formula  symmetry  theory  formation enthalpy [eV/atom]
Cu₄SnPb₇  P-43m  PET-OMat-S (machine-learned potential)  0.14
Hf₂PdCu₂  P4/mbm  SevenNet-0 (machine-learned potential)  -0.32